Calculated properties

According to r2SCAN, a single titanium impurity atom in Fe-Co-Sn compound Fe₂CoSn (space group F4̄3m, cubic) has a heat of solution of Ti of -1.27 eV, a heat of solution of Ti at saturation of -0.52 eV and a change of volume by one atom of Ti of -3.6 Å³.

According to r2SCAN, a dilute Ti solute in Hf4N5 (space group I4/m) has a heat of solution of Ti of -1.93 eV, a heat of solution of Ti at saturation of 0.46 eV and a change of volume by one atom of Ti of -3.1 Å³.